Simulation summary

When HfTe in No. 62 is calculated with DFT (r2SCAN), the N(EF) is 0.33 per eV per atom.
When SrRhGa11 in No. 12 is calculated with DFT (r2SCAN), the N(EF) is 0.33 per eV per atom.